Q: What does PBEsol give for an IrMn3(0001) slab in P63/mmc, #194 (thickness t = 8.0 Å) (remark: doubtful)?
A: The surface energy σ is 3.08 J m-2.

Task: estimate the PBE result for hcp scandium in P63/mmc, #194.
Answer: density of electronic states g(E) within roughly 0.2 eV on either side of the Fermi level 2.021 states/eV per atom and average electron speed at the Fermi level 2.260 10⁵ m/s

Task: estimate the r2SCAN result for Se_S in PbNbS2 in P63/mmc, #194 (x_Se = 25%) (remark: doubtful).
Answer: density of electronic states g(E) within roughly 0.4 eV on either side of the Fermi level 0.333 states/eV per atom

Task: estimate the PBEsol result for GaIn2Sc3N6 in C2/m, #12.
Answer: transverse wave speed c_T in a polycrystalline solid 4.141 km s⁻¹ and elastic Debye temperature θ_D 610.7 K

Q: What does PET-OMAD-S+D3(BJ) (machine-learned potential) give for AlBN2 in P3m1?
A: The volume is 8.1 Å³/atom.

Experimentally, SiO2 (amorphous) has an ionisation energy of 9.4 eV.
Task: estimate the TPSS result for the (110) facet of orthorhombic tridymite (silicon dioxide) in C2221, #20 (thickness t = 13.2 Å).
Answer: VBM depth below vacuum 6.54 eV

Q: What does r²SCAN+D3(BJ) give for Al2Ga2Se3S in P3m1, #156 (remark: doubtful: it includes the strain energy of another functional's geometry)?
A: The ΔH_f is -0.80 eV atom⁻¹.

Task: estimate the PET-OMat-S+D3(BJ) (machine-learned potential) result for Ga substituting for Mg in H4MgZnO4 in C2/m (1 in 4).
Answer: substitution energy E_sub 3.40 eV

Q: What does MACE-MPA-0 (machine-learned potential) give for the (11-20) surface of InAlO3 in R3c (5.2 Å film)?
A: The surface energy σ is 1.12 J m-2.

Q: What does PBE give for an AlGaInAs3(11-20) slab in P3m1, #156 (thickness t = 4.1 Å)?
A: The VBM depth below vacuum is 5.29 eV.

Q: What does LDA give for a magnesium ditantalate(001) slab in P42/mnm, #136 (thickness t = 4.6 Å) (remark: doubtful: it includes the strain energy of another functional's geometry)?
A: The surface energy σ is 3.20 J m-2.

Q: What does LDA give for a two-dimensional crystal of HgCdPCl in R3m, #160 (layer count 3) (remark: doubtful: the k-mesh, or the interpolation on it, may be too coarse)?
A: The electron work function is 4.87 eV.

Q: What does HSE06 give for Au4AsP5 in Cm, #8?
A: The calculated bandgap is 0.15 eV.

Q: What does MACE-MPA-0+D3(BJ) (machine-learned potential) give for a two-dimensional crystal of GaSbSe2Te in R3m, #160 (layer count 3)?
A: The cleavage energy E_cl is 0.46 J m-2.

Q: What does PBEsol give for a Si2SnGe(110) slab in P4/mmm, #123 (thickness t = 10.9 Å)?
A: The electron work function is 4.37 eV.

Task: estimate the GLLB-SC result for a two-dimensional crystal of SnHf2SO5.
Answer: calculated bandgap 2.69 eV

Q: What does LDA give for ScInO3 in R-3?
A: The effective mass of electrons is 0.45 m_e.

Q: What does LDA give for BaSrZrSnO6 in Pmmm?
A: The effective mass of electrons is 0.39 m_e.

Q: What does r²SCAN+D3(BJ) give for a two-dimensional crystal of CaH2O2 in P-3m1, #164 (layer number N = 1)?
A: The cleavage energy E_cl is 0.51 J m-2.

Q: What does r2SCAN give for a beta-YDS(110) slab (thickness t = 16.3 Å)?
A: The VBM depth below vacuum is 6.55 eV.

Q: What does PBE+D3(BJ) give for Sb8S6Te5Se in Pm, #6?
A: The ΔH_f is -0.22 eV atom⁻¹.

Task: estimate the PBEsol result for a neutral Mn-on-Si antisite in Mn2Co4GaSi in R-3m (32-atom cell).
Answer: average outward relaxation of the first-neighbor shell around the defect 0.019 angstrom and largest displacement of a host atom 0.026 angstrom

Q: What does PBE give for In_Sn (site 1 of 4) in Sn4Ge2SeTe5 in P3m1, #156 (1/12 substitution) (remark: doubtful)?
A: The total magnetization of the cell is 0.312 μB and the largest local spin magnetic moment μ_spin is 0.035 μB.

Experiment gives FeCl2 (hexagonal, R-3m) an ordered moment of 4.4 μB (for Fe, neutron diffraction).
Task: estimate the LDA (VWN) result for 1T-iron(II) chloride.
Answer: density of electronic states g(E) within roughly 0.2 eV on either side of the Fermi level 0.833 states/eV per atom, average electron speed at the Fermi level 1.370 10⁵ m/s, DOS spin polarization near E_F -100 % and largest local spin magnetic moment μ_spin 3.492 μB

Task: estimate the r2SCAN result for MoNbTa2Ti4C8 in Pm, #6.
Answer: density of electronic states g(E) within roughly 0.4 eV on either side of the Fermi level 0.305 states/eV per atom and enthalpy of mixing ΔH_mix from the R3m end members Ti2TaNbC4 and Ti2TaMoC4 -0.972 meV per atom

Task: estimate the SevenNet-0 (machine-learned potential) result for CrSr3N3 in P63/m, #176.
Answer: volume 19.8 Å³/atom

Q: What does PW91 give for PdIr in P4/mmm, #123?
A: The volume is 14.7 Å³/atom.

Q: What does HSEsol give for a VTaO5(100) slab in Pmn21, #31 (thickness t = 7.5 Å)?
A: The electron affinity is 4.60 eV.

Q: What does SCAN give for I_Se (next to 1 Bi and 2 Sb) in a sheet of BiSbSe2Te (1/8 substitution) (remark: doubtful)?
A: The electron work function is 4.67 eV.

Task: estimate the r2SCAN result for a TaTiGe2Si2(100) slab in C2, #5 (thickness t = 6.4 Å).
Answer: electron work function 4.28 eV

Experimentally, ZrO2 (phase not stated) has an electron affinity of 2.5 eV.
Q: What does PBE give for a monoclinic zirconium oxide(010) slab (thickness t = 7.8 Å)?
A: The electron affinity is 0.96 eV.

Q: What does r2SCAN give for W_Si⁰ (next to 3 Mo, 5 Si and 2 W) in MoW2Si6 in C222, #21 (supercell of 36 atoms)?
A: The average outward relaxation of the first-neighbor shell around the defect is 0.024 angstrom and the largest displacement of a host atom is 0.069 angstrom.